Calculated properties

rev-vdW-DF2 run on reaction Mo(N(CH3)2)4* + O* → Mo(CH3NCH2)(N(CH3)2)3* + OH* on Mo(110) precovered with 4.6 O per nm², in-plane cell area 1.75 nm² (remark: this method missed its lab check on clean surfaces' barriers) finished: ETS − EIS, with the reactants adsorbed separately as the initial state = 1.26 eV
optB88-vdW//rev-vdW-DF2 run on the reaction Ir(CH2CHCH2)2* + H* → Ir(CH2CHCH2)* + CH3CHCH2* on Ir(211) (remark: the same calculation in rev-vdW-DF2 missed its lab check) finished: ETS − EIS, with the reactants adsorbed separately as the initial state = 1.18 eV